First-principles data

* KNa₂YBrCl₅ in P1, No. 1: r2SCAN meta-GGA atomic volume 29 Å³ per atom
* CsH₆AsC₂Se₂ in C2/c, No. 15, neutral arsenic vacancy, 48-atom supercell, referenced to the pure elements: GGA-PBEsol E_form 1.6 eV
* VW₄CN₄ in P3m1, No. 156, phosphorus substituting for nitrogen (site 4 of 4), 1 out of 16: PBEsol+DMFT highest long-lived on-site d-electron moment in the paramagnetic (PM) phase 0.131 μ_B, max. d-shell μ_inst 1.714 μ_B
* FeCo3 in R-3m, (11-20) surface, 3.7 Å film: HISS (remark: doubtful: it includes the strain energy of another functional's geometry) surface energy σ 2.0 J/m^2
* Ti₄SbN₂S in P-6m2, No. 187, neutral carbon interstitial, supercell of 32 atoms: DFT-LDA density of states within about 0.4 eV of the Fermi energy 0.466 states/eV per atom
* Ba₄PdAu in C2/c, No. 15: r2SCAN meta-GGA formation energy per atom -0.5 eV/atom
* Pd₂Ni₆N, film with its surfaces parallel to the (111) planes, around 8 Å in thickness, indices relative to the ordered structure's axes, outermost Ni exchanged for Cu: HSEsol net magnetization 0.3 μB per atom
* gamma-Ti₃O₅ in C2/c, No. 15: optB88-vdW (remark: doubtful: the average over energy may be far from the value at the Fermi level itself, and can even change the other way) density of states within about 0.4 eV of the Fermi energy 0.715 states/eV per atom